Simulation summary

MgPd3Ag2 (P-3m1, trigonal)
functional: PET-OMat-S (machine-learned potential)
volume: 16 Å³ per atom

Cs2S2O5 (P1, triclinic)
functional: PBEsol
remark: doubtful
lattice constant a: 5.310 Å

HfTiNbAu (P4mm, tetragonal)
functional: AM05
remark: doubtful: it includes the strain energy of another functional's geometry
energy of formation: -0.3 eV per atom

BaAu3Si (R3m, rhombohedral)
functional: PET-MAD-S 1.6 (machine-learned potential)
lowest optical phonon at the zone centre (negative if imaginary): 25.48 cm⁻¹

SrCaIr2Fe2Si4 (C222, orthorhombic), constrained to the SrCaIr2Fe2Ge4 lattice
functional: optB86b-vdW
density of states within about 0.2 eV of the Fermi level: 0.636 states/eV per atom

VTaO4 (F222, orthorhombic)
functional: r²SCAN+rVV10
remark: not the ground state
net moment: 0.0 μB per atom

rock-salt InP (Fm-3m, cubic), uniaxially strained by -0.75% along [111]
functional: PBEsol
density of states within about 0.2 eV of the Fermi level: 0.528 states/eV per atom
mean Fermi velocity: 7.490 10⁵ m/s
energy relative to the unstrained cell: 0.342 meV/atom
uniaxial stress, positive in tension: -0.702 GPa

VTaCSe2 (P3m1, trigonal), (11-20) in-plane biaxial strain of -0.75%
functional: PBEsol+DMFT
largest lasting moment of a d shell in the paramagnet: 0.102 μB
largest instantaneous moment of a d shell: 1.782 μB
mass enhancement of the quasiparticles: 1.121